free pair of neutral zirconium atoms, lowest electronic state found, classical scattering by the repulsive part of the potential, by centre-of-mass energy
functional: scalar-relativistic PBE0
remark: not checked against measurements
elastic momentum-transfer cross section Q$_{m}$ at 100 eV: 4.72 Å²
elastic momentum-transfer cross section Q$_{m}$ at 300 eV: 3.07 Å²
elastic momentum-transfer cross section Q$_{m}$ at 1000 eV: 1.68 Å²
elastic momentum-transfer cross section Q$_{m}$ at 3000 eV: 0.868 Å²

Ir(111), with a quarter layer of O in fcc hollows (2×2), etch step *Ir + *OH + HF(g) → *Ir-F + H2O(g) (HF turning OH into H2O; once the site has reacted with 1 HF), 1.02 nm² cell
functional: r2SCAN+rVV10
ΔZPE of adsorption before reaction: 0.06 eV
ZPE(separated products) − ZPE(separated reactants): -0.01 eV

Ni$_{2}$In$_{3}$ (P-3m1, No. 164)
functional: r2SCAN + Boltzmann transport
remark: this method missed its lab check
phonon-limited electrical resistivity along a at 673 K: 14.9 μΩ·cm
phonon-limited electrical resistivity along c at 673 K: 21.9 μΩ·cm
direction-averaged phonon-limited resistivity at 673 K: 16.7 μΩ·cm

monoclinic HfO$_{2}$, Ti$_{\mathrm{Hf}}$-Vac$_{\mathrm{O}}$ complex, charge -2, spin 1, on the O site with 4 Hf at a mean 2.20 Å, about C1 symmetry, nucleus: O with 2 Hf at 1.98 to 2.06 Å and 1 Ti at 2.13 Å, 2.13 Å from the atom with the most spin
functional: PBEsol on HSE06 geometries
¹⁷O hyperfine coupling (A$_{xx}$ + A$_{yy}$ + A$_{zz}$)/3: 2.86 MHz
axial component of the ¹⁷O hyperfine tensor, (A∥ − A$_{iso}$)/2: -0.66 MHz
eQV_zz/h at the ¹⁷O nucleus: -0.02 MHz
∫(ρ↑ − ρ↓) dV over the atom's Voronoi cell: 0.022 electrons

the gas-phase ion-pair formation e⁻ + HfCl2(OMe)2 → HfCl2(OMe)⁺ + OCH3⁻ + e⁻
functional: B2GP-PLYP-D3(BJ)//ωB97X-D3(BJ)
remark: not checked against measurements
reaction threshold energy from thermochemistry at 0 K: 10.93 eV

Al(CH3) adsorbed on Al/Rh-terminated RhAl(110)
functional: rev-vdW-DF2
shortest adsorbate-to-substrate Al–Rh bond distance: 2.46 Å
shortest aluminum-aluminum bond from adsorbate to surface: 2.91 Å
Al–C bond length in the adsorbate: 1.95 Å
C–H bond length in the adsorbate: 1.10 Å

amorphous In-Zn oxide (In:Zn = 1:2), O atom (neighbours Zn at 2.03 Å (which has 5 O), In at 2.09 Å (3 O), In at 2.11 Å (5 O), Zn at 2.14 Å (4 O); 2.93 Å from the defect) at an O vacancy (charge 0; the missing O was bonded to 3 In and 1 Zn; nearest metals In at 1.2 Å, Zn at 2.1 Å, In at 2.3 Å, In at 3.1 Å and In at 3.2 Å)
functional: r²SCAN
remark: not checked against measurements; a learned potential made the glass; the structure isn't a minimum in HSE06; with the core hole its sign may differ
O 1s XPS binding energy shift (initial-state approximation) referenced to the mean of all O sites in the defect-free film: -0.23 eV
O 1s BE shift (initial state only, same atom, defective minus pristine): -0.30 eV

antipolar orthorhombic (Pbca) HfO2 with Al on 12.5% of the cation sites and compensating vacancies on 3.12% of the O sites, stress-free, one quasi-random Hf28Al4O62 cell
functional: PBEsol
remark: not checked against measurements
calculated VBM–CBM gap (counting any defect levels): 3.90 eV